First-principles data

Calculations on MnAlF5 (Immm) with r2SCAN+U yield a minimum Al–F interatomic distance of 1.78 angstrom and a minimum Mn–F interatomic distance of 2.02 angstrom.
Calculations on CdZnS2 (Pmc2_1, #26) with DFT (r2SCAN) yield an average Bader volume of Cd of 20.1 Å3, an average Bader volume of Zn of 13.4 Å3 and an average Bader volume of S of 27.9 Å3.
With r2SCAN+rVV10, we obtain for Cu2TcCl6 (R-3, #148) an EFG V_zz (Cu) of 6.53 ×10²¹ V/m², a quadrupole asymmetry parameter for copper of 0.04, a Cu quadrupolar coupling magnitude of 34.8 MHz, a highest pure quadrupole resonance frequency of copper of 17.4 MHz, an EFG V_zz (Tc) of -0.50 ×10²¹ V/m² and a quadrupole asymmetry parameter for technetium of 0.67.
With r2SCAN+SOC, we obtain for KInSe (Cmcm) an energy separation of the spin-split valence bands of 0.00 meV, a linear-in-k valence-band spin-splitting parameter of 0.00 eV Å, a conduction-electron spin splitting of 0.00 meV and a linear spin-splitting coefficient of the conduction band of 0.00 eV Å.
With DFT (r2SCAN), we obtain for VNiPd (Imm2) a shear modulus of elasticity of 79.6 GPa, a Young's modulus of 211 GPa, a Poisson ratio of 0.33, a crystal density of 9.37 g/cm³, a K of 203 GPa and a universal anisotropy index A^U of 1.6.
With r2SCAN+rVV10, we obtain for Ag2MgP2S6 (C2/c, #15) a B_0 of 41 GPa.
Calculations on K2PbSnTe4 (I-42m, #121) with r2SCAN+rVV10 yield a ΔE_f of -0.74 eV per atom.
Calculations on BaCu2Te2Se6 (P-1, #2) with r2SCAN+rVV10 shifted to the HSE06 gap yield a long-wavelength refractive index of 4.83, an ε_∞ of 23.4, a real part of the complex refractive index at 589 nm of 3.34, an optical birefringence (λ → ∞) of 3.212, a birefringence at 589 nm of 2.594 and a direct absorption onset at α = 1 μm⁻¹ of 0.56 eV.
With DFT (r2SCAN), we obtain for YBS3 (P2_1/c, #14) a minimum B–S interatomic distance of 1.80 angstrom and a minimum Y–S interatomic distance of 2.77 angstrom.
With DFT (r2SCAN), we obtain for Y3Pd2Zn4 (C2/m, #12) a ΔE_f of -0.62 eV per atom.
With r2SCAN+U+rVV10, we obtain for V2O2IBr (Pmm2, #25) an average Bader volume of V of 9.1 Å3, an average Bader volume of O of 12.4 Å3, an average Bader volume of I of 39.4 Å3 and an average Bader volume of Br of 33.6 Å3.
Calculations on Pd5GeSi (P4/mmm, #123) with DFT (r2SCAN) yield an interband contribution to ε_2 at 3 eV of 12 and an interband contribution to ε_2 at 5 eV of 6.3.